rhombohedral KSbO3 (R-3) by rev-vdW-DF2 -> magnetic moment 0.00 Bohr magnetons per atom
Cs2PdBi2 (Cmcm) by HSE06 hybrid DFT -> theoretical band gap 1.02 eV
cubic NiInCr4Se8 (F-43m) by r2SCAN meta-GGA -> ρ 5.66 g/cm3, formation energy ΔEcp relative to the most competing phases -8 meV/atom, cohesive energy 3.70 eV per atom
MgBeTe2 (I-42d) by PBE0 -> magnetic moment 0.00 Bohr magnetons per atom